Crystal  Space group  System  Theory  Result
Zr4BeB7  P-6m2, #187  -  PBEsol  smallest principal value of the phonon-limited resistivity tensor at room temperature 8.69 uOhm cm; electrical resistivity anisotropy ratio (max/min) 1.34; Ziman resistivity ρe-ph at T = 77 K 0.49 uOhm cm; temperature coefficient of the phonon-limited resistivity at room temperature 0.508 % per K; electron momentum relaxation time at room temperature (Drude model) 24.9 fs; plasma frequency (PBEsol) 4.55 eV
Mg10N  P-3m1, #164  -  r2SCAN  smallest principal value of the phonon-limited resistivity tensor at room temperature 6.94 uOhm cm; electrical resistivity anisotropy ratio (max/min) 3.63; phonon contribution to the resistivity at 77 K (Ziman formula, r2SCAN meta-GGA) 1.15 uOhm cm; r2SCAN relative temperature coefficient of the electron-phonon resistivity, d(ln ρ)/dT, at room temperature 0.381 % per K; r2SCAN Drude scattering time τ at room temperature 20.9 fs; unscreened plasma frequency ωp from the r²SCAN functional 5.07 eV
MoP  P-6m2  -  PBEsol  smallest principal value of the phonon-limited resistivity tensor at room temperature 8.29 uOhm cm; electrical resistivity anisotropy ratio (max/min) 1.37; Ziman resistivity ρe-ph at T = 77 K 0.88 uOhm cm; temperature coefficient of the phonon-limited resistivity at room temperature 0.411 % per K; electron momentum relaxation time at room temperature (Drude model) 15.6 fs; plasma frequency (PBEsol) 5.56 eV
Mg2Zr7N9  P-3m1, #164  -  r2SCAN  smallest principal value of the phonon-limited resistivity tensor at room temperature 31.18 uOhm cm; electrical resistivity anisotropy ratio (max/min) 58.45; phonon contribution to the resistivity at 77 K (Ziman formula, r2SCAN meta-GGA) 4.70 uOhm cm; r2SCAN relative temperature coefficient of the electron-phonon resistivity, d(ln ρ)/dT, at room temperature 0.419 % per K; r2SCAN Drude scattering time τ at room temperature 4.7 fs; unscreened plasma frequency ωp from the r²SCAN functional 4.72 eV
CoNi6Zn  Fm-3m  -  PBEsol  smallest principal value of the phonon-limited resistivity tensor at room temperature 3.77 uOhm cm; mean spin polarization of the phonon-limited electrical conductivity 79 %; magnitude of the average transport spin polarization (electron–phonon scattering only) 79 %; maximum spin polarization of the phonon-limited current over all directions 79 %
TiMn2B4  Immm  -  PBEsol  smallest principal value of the phonon-limited resistivity tensor at room temperature 14.73 uOhm cm; mean spin polarization of the phonon-limited electrical conductivity 25 %; magnitude of the average transport spin polarization (electron–phonon scattering only) 25 %; maximum spin polarization of the phonon-limited current over all directions 40 %
Mo5N4  R-3m  spin-orbit: if heavy  r2SCAN  smallest principal value of the phonon-limited resistivity tensor at room temperature 33.80 uOhm cm; electrical resistivity anisotropy ratio (max/min) 2.18; r2SCAN Ziman electron-phonon resistivity at 77 K, SOC-corrected where applicable 5.84 uOhm cm; d ln ρe-ph/dT at room temperature (r2SCAN, SOC-corrected where applicable) 0.389 % per K; Drude momentum relaxation time of electrons at room temperature in r2SCAN, with any spin-orbit coupling correction included 4.6 fs; plasma frequency (r2SCAN, with any SOC correction) 5.08 eV
magnetite (Fe3O4)  -  -  PBEsol  smallest principal value of the phonon-limited resistivity tensor at room temperature 293.98 uOhm cm; mean spin polarization of the phonon-limited electrical conductivity -100 %; magnitude of the average transport spin polarization (electron–phonon scattering only) 100 %; maximum spin polarization of the phonon-limited current over all directions 100 %
spinel CuCr2Te4  -  -  PBEsol  smallest principal value of the phonon-limited resistivity tensor at room temperature 59.03 uOhm cm; mean spin polarization of the phonon-limited electrical conductivity -69 %; magnitude of the average transport spin polarization (electron–phonon scattering only) 69 %; maximum spin polarization of the phonon-limited current over all directions 69 %
YSnSi  Cmcm, #63  -  PBEsol  smallest principal value of the phonon-limited resistivity tensor at room temperature 9.94 uOhm cm; electrical resistivity anisotropy ratio (max/min) 3.44; Ziman resistivity ρe-ph at T = 77 K 2.53 uOhm cm; temperature coefficient of the phonon-limited resistivity at room temperature 0.362 % per K; electron momentum relaxation time at room temperature (Drude model) 11.4 fs; plasma frequency (PBEsol) 5.27 eV
CsNa8Br  R3m, #160  -  r2SCAN  smallest principal value of the phonon-limited resistivity tensor at room temperature 8.85 uOhm cm; electrical resistivity anisotropy ratio (max/min) 29.13; phonon contribution to the resistivity at 77 K (Ziman formula, r2SCAN meta-GGA) 2.90 uOhm cm; r2SCAN relative temperature coefficient of the electron-phonon resistivity, d(ln ρ)/dT, at room temperature 0.341 % per K; r2SCAN Drude scattering time τ at room temperature 21.9 fs; unscreened plasma frequency ωp from the r²SCAN functional 4.14 eV
K2Pt2Ge  Immm, #71  -  r2SCAN  smallest principal value of the phonon-limited resistivity tensor at room temperature 13.15 uOhm cm; electrical resistivity anisotropy ratio (max/min) 35.73; phonon contribution to the resistivity at 77 K (Ziman formula, r2SCAN meta-GGA) 5.42 uOhm cm; r2SCAN relative temperature coefficient of the electron-phonon resistivity, d(ln ρ)/dT, at room temperature 0.343 % per K; r2SCAN Drude scattering time τ at room temperature 7.5 fs; unscreened plasma frequency ωp from the r²SCAN functional 5.07 eV